First-principles data

formula & symmetry & functional & 3p-projected electron count per Al site in the occupied bands & mean energy of the filled aluminum 3p states measured from the Fermi level [eV] & 3p-projected electron count per Si site in the occupied bands & mean energy of the filled silicon 3p states measured from the Fermi level [eV] \\
\hline
Al8Au4LaSi & I4/mmm & DFT-r2SCAN & 2.2 & -3.91 & 3.0 & -3.44 \\